a layer of N atoms adsorbed on the (110) surface of NiAl terminated by Al and Ni (5.7 N atoms/nm²) was studied in RPBE on rescaled rev-vdW-DF2 geometries (remark: the same calculation in rev-vdW-DF2 missed its lab check on pure metals), where its average N adsorption energy referenced to gaseous NH$_{3}$ less 3/2 H$_{2}$, negative if exothermic equals 1.07 eV.

Within RPBE on rescaled rev-vdW-DF2 geometries, a layer of atomic N on the W(110) surface (10.5 N atoms/nm²) (remark: the same calculation in rev-vdW-DF2 missed its lab check on pure metals) is found to have an average N adsorption energy referenced to gaseous NH$_{3}$ less 3/2 H$_{2}$, negative if exothermic of -0.28 eV.